Computed values

* structurally distorted (100)-oriented cubic TaN with a bare surface, surface Ta atom (bonded to 5 N, and to O of the adsorbate; 0.5 Å below the adsorbate-free surface's top heavy atom; one of 2 alike) beside reacted H2O2 (split into 2 × OH (on Ta)), surface coverage 0.65 nm⁻²: r2SCAN ΔSCF on r2SCAN+rVV10 geometries (remark: its lab check passed, but had no case like this; the thin slab distorts; the surface is metastable, as it has a lower form; the slab is probably too thin, so it may be 0.4 eV off; other products may be lower) XPS chemical shift of Ta 4f7/2 from the substrate component 0.17 eV, Ta 4f7/2 initial-state shift vs. the substrate line -0.06 eV, final-state term of ΔEB(Ta 4f7/2) relative to the substrate peak 0.23 eV